## otherwise H-terminated Si(110), band of the Si-H stretch of SiH bonded to Ge and two Si (one mode per cell) at the reacting site after the step Cl* + H* → HCl(g) (at two bonded surface atoms (Si-Cl and Ge-H)), supercell cross-section 1.3 nm²
DFT (PBEsol) results
remark: not checked against measurements; the product may have lower forms; rough, from few k-points
infrared intensity per cell, sum of the two in-plane polarizations: 78 km/mol

## α-cristobalite SiO$_2$(101) with a single-silanol density of 4.9 nm⁻², band of the Si-O stretch of OH bonded to Si (mixed with the motion of the slab's own bonds; bend of OH bonded to Si; one mode per cell) at the reacting site before the step O-HfCl3* + H2S → O-HfCl2(SH)* + HCl (earlier: HfCl4 binds at O-H and loses Cl as HCl), supercell cross-section 1.6 nm²
DFT (PBEsol) results
remark: not checked against measurements
I$_{IR}$ per cell (E ⊥ surface): 2.5 km/mol